crystal & space group & system & method & remark & interstitial O–vacancy binding energy without zero-point correction (positive = attractive) [eV] & vacancy trapping energy of interstitial oxygen with zero-point correction (positive when trapping is favorable) [eV] \\
\hline
ZrSi2 (zirconium disilicide) & Cmcm, No. 63 & V_Zr–O complex, O coordinated by 2 Si & DFT-r2SCAN & not checked against measurements & 0.67 & 0.68 \\